We ran DFT (r2SCAN) on Ca3AuGe3 [C2/m] and found that its small-sphere absorption in water over the 400–700 nm range is 11 μm²/μm³ and its small-sphere absorption in water over the 700–1350 nm range is 6.4 μm²/μm³.
When YSc2Au [Immm] is calculated with DFT (r2SCAN), the ΔH<sub>f</sub> is -0.45 eV/atom.
When C<sub>20</sub>H<sub>14</sub>CuO<sub>10</sub> [P-1] is calculated with r2SCAN+rVV10, the shortest H–O distance is 0.99 angstrom, the shortest H–C distance is 1.08 angstrom, the shortest C–O distance is 1.22 angstrom, the first-neighbor distance r(C–C) is 1.36 angstrom and the shortest Cu–O distance is 1.94 angstrom.
We ran DFT (r2SCAN) on La2CuGe3 [Pmm2] and found that its volume magnetization μ<sub>0M</sub> is 0.037 T and its electron spin polarisation at ε<sub>F</sub> is -3 %.
We ran DFT (r2SCAN) on Ir<sub>3</sub>NbMg<sub>2</sub> [Cmmm] and found that its mean Bader atomic volume of magnesium is 4.9 Å3, its mean Bader atomic volume of niobium is 11.6 Å3 and its mean Bader atomic volume of iridium is 23.4 Å3.
We ran r2SCAN+rVV10 on Cs3Ba2US6 [C2/m] and found that its theoretical bandgap is 1.43 eV.
When WYGe<sub>3</sub> [P6<sub>3</sub>/mmc] is calculated with DFT (r2SCAN), the imaginary dielectric function ε<sub>2</sub> (interband only) at 0.5 eV is 30, the imaginary dielectric function ε<sub>2</sub> (interband only) at 0.75 eV is 43, the imaginary dielectric function ε<sub>2</sub> (interband only) at 1 eV is 31, the imaginary dielectric function ε<sub>2</sub> (interband only) at 1.25 eV is 30, the imaginary dielectric function ε<sub>2</sub> (interband only) at 1.5 eV is 22 and the imaginary dielectric function ε<sub>2</sub> (interband only) at 2 eV is 17.
When ZrAg<sub>2</sub>Fr<sub>2</sub>Te<sub>4</sub> [C222] is calculated with r2SCAN+rVV10, the mean Bader atomic volume of francium is 43.1 Å3, the mean Bader atomic volume of silver is 24.6 Å3, the mean Bader atomic volume of zirconium is 16.8 Å3 and the mean Bader atomic volume of tellurium is 45.4 Å3.
When Bi<sub>2</sub>Ir<sub>2</sub>NbSc [Pmn2<sub>1</sub>] is calculated with DFT (r2SCAN), the electron effective mass along [100] is 0.27 mₑ, the electron effective mass along the c axis is 0.30 mₑ and the m<sub>e</sub>* along b is 0.41 mₑ.
When TiFr<sub>4</sub>Se<sub>4</sub> [I-42m] is calculated with r2SCAN+rVV10, the electron density-of-states effective mass is 2.7 mₑ, the conduction-band effective DOS at 300 K is 1.1e+20 per cm³, the energy offset of the second conduction band from the first is 0.05 eV, the hole effective mass m<sub>h</sub>* is 2.4 mₑ, the density of states effective mass of holes is 4.9 mₑ and the N<sub>v</sub> at 300 K is 2.7e+20 per cm³.
We ran r2SCAN+U+rVV10 on VNICl<sub>3</sub> [P-1] and found that its electron density-of-states effective mass is 22 mₑ, its conduction-band effective DOS at 300 K is 2.6e+21 per cm³, its energy offset of the second conduction band from the first is 0.00 eV, its hole effective mass m<sub>h</sub>* is 2.8 mₑ, its density of states effective mass of holes is 6.4 mₑ and its N<sub>v</sub> at 300 K is 4.1e+20 per cm³.
When HgMgTe<sub>2</sub> [R3m] is calculated with r2SCAN+rVV10, the G-modulus is 13.0 GPa, the E-modulus is 35.3 GPa, the Poisson's coefficient ν is 0.35, the ρ is 5.86 g/cm³, the bulk modulus (K) is 40.6 GPa and the A<sub>U</sub> is 1.1.
When Na2NbOF5 [Cm] is calculated with DFT (r2SCAN), the hole effective mass along [100] is 4.2 mₑ and the effective hole mass along the crystallographic c axis is 32 mₑ.
When CoLu<sub>2</sub>B<sub>6</sub> [Pbam] is calculated with DFT (r2SCAN), the reflectivity at 450 nm is 42 %, the reflectivity at 550 nm is 44 %, the reflectivity at 633 nm is 45 % and the reflectivity at 650 nm is 45 %.
When Co<sub>5</sub>Mn<sub>2</sub>GeB<sub>2</sub> [P4/mbm] is calculated with DFT (r2SCAN), the magnetic moment at the Mn site is 3.47 Bohr magnetons, the magnetic moment at the Ge site is -0.05 Bohr magnetons and the magnetic moment at the B site is -0.12 Bohr magnetons.
When Al<sub>2</sub>GaGe [R3m] is calculated with DFT (r2SCAN), the EFG V<sub>zz</sub> (Ga) is 2.32 ×10²¹ V/m², the η of the EFG at Ga is 0.00, the absolute value of the nuclear quadrupole coupling constant of gallium is 9.60 MHz, the highest NQR transition frequency for Ga is 4.80 MHz, the EFG V<sub>zz</sub> (Ge) is 3.27 ×10²¹ V/m² and the η of the EFG at Ge is 0.00.
We ran hybrid DFT (HSE06) on UNiKSe<sub>3</sub> [Cmcm] and found that its theoretical lowest direct bandgap is 1.54 eV.
We ran DFT (r2SCAN) on Al<sub>3</sub>AgSc<sub>2</sub> [Fmmm] and found that its EFG V<sub>zz</sub> (Ag) is 5.94 ×10²¹ V/m² and its η of the EFG at Ag is 0.02.
When Zn<sub>2</sub>Cu<sub>5</sub>Ni [Pbam] is calculated with DFT (r2SCAN), the plasma frequency ω<sub>p</sub> is 5.88 eV, the Fermi velocity v<sub>F</sub> (rms) is 6.47 ×10⁵ m/s, the ρ<sub>0</sub> × λ is 9.81 ×10⁻¹⁶ Ω m², the minimum plasma frequency is 5.33 eV, the Drude plasma energy (maximum over directions) is 6.46 eV and the best-axis ρλ is 8.65 ×10⁻¹⁶ Ω m².
When gold(I) fluoride [I4<sub>1</sub>/amd] is calculated with DFT (r2SCAN), the EFG V<sub>zz</sub> (F) is -14.4 ×10²¹ V/m² and the η of the EFG at F is 0.59.
We ran DFT (r2SCAN) on SrAgAs [P63/mmc] and found that its G-modulus is 35.1 GPa, its E-modulus is 86.9 GPa, its Poisson's coefficient ν is 0.24, its ρ is 6.01 g/cm³, its bulk modulus (K) is 52.0 GPa and its A<sub>U</sub> is 0.38.
When Ag<sub>5</sub>Pt [Cmmm] is calculated with DFT (r2SCAN), the average net Bader charge per Pt atom is -0.49 e and the average net Bader charge per Ag atom is 0.10 e.
We ran r2SCAN shifted to the HSE06 gap on Zn2Sn3O8 [C2/m] and found that its absorption threshold for vertical transitions at α = 1 μm⁻¹ is 3.76 eV, its theoretical offset of the absorption onset above the band gap is 0.48 eV, its absorption threshold for vertical transitions at α = 10 μm⁻¹ is 4.66 eV, its α<sub>direct</sub> at λ = 589 nm is 0.00 per μm and its ideal solar cell efficiency η (thickness L = 0.5 μm, direct absorption) is 0.5 %.
We ran r2SCAN+rVV10 on C16H9F4IN4O [P-1] and found that its absolute value of the nuclear quadrupole coupling constant of iodine is 2168 MHz and its highest NQR transition frequency for I is 650 MHz.
We ran DFT (r2SCAN) on RbVO<sub>2</sub>(SO<sub>4</sub>)·3H<sub>2</sub>O [P2<sub>1</sub>] and found that its conduction-band effective mass at 2° from the a axis is 2.2 mₑ, its m<sub>e</sub>* along b is 28 mₑ and its effective electron mass at 2° to the ab-plane normal is 49 mₑ.
When LuYO<sub>4</sub> [Cm] is calculated with DFT (r2SCAN), the ratio of bulk to shear moduli (K/G) is 2.41, the compressional wave velocity is 5.94 km s⁻¹, the v<sub>t</sub> is 3.07 km s⁻¹, the Debye velocity is 3.44 km s⁻¹, the θ<sub>Debye</sub> is 441 K and the amorphous limit of the lattice thermal conductivity is 1.2 W/mK.
When NpCu<sub>2</sub>Na<sub>2</sub>S<sub>4</sub> [C2/m] is calculated with DFT (r2SCAN), the shortest Cu–S distance is 2.31 angstrom, the shortest Np–S distance is 2.70 angstrom and the shortest Na–S distance is 2.90 angstrom.
When Cs3Nb5O14 [P31m] is calculated with hybrid DFT (HSE06), the theoretical lowest direct bandgap is 5.36 eV and the theoretical band gap with SOC is 5.16 eV.
We ran DFT (r2SCAN) on OsTiP [P-62m] and found that its plasma frequency ω<sub>p</sub> is 2.77 eV, its Fermi velocity v<sub>F</sub> (rms) is 2.16 ×10⁵ m/s, its ρ<sub>0</sub> × λ is 15.6 ×10⁻¹⁶ Ω m², its minimum plasma frequency is 1.85 eV, its Drude plasma energy (maximum over directions) is 4.01 eV and its best-axis ρλ is 7.99 ×10⁻¹⁶ Ω m².
When BaCuVS3 [Cmcm] is calculated with DFT (r2SCAN), the product of resistivity and electron mean free path along the least favourable axis is 829 ×10⁻¹⁶ Ω m² and the current spin polarization is 100 %.
When Nb<sub>2</sub>Rb<sub>4</sub>OS<sub>10</sub> [Pca2<sub>1</sub>] is calculated with r2SCAN+rVV10, the G-modulus is 9.4 GPa, the E-modulus is 24.6 GPa, the Poisson's coefficient ν is 0.30, the ρ is 3.20 g/cm³, the bulk modulus (K) is 20.5 GPa and the A<sub>U</sub> is 0.07.
We ran DFT (r2SCAN) on Pu<sub>2</sub>CuCaO<sub>8</sub> [Cmmm] and found that its volume magnetization μ<sub>0M</sub> is 0.22 T.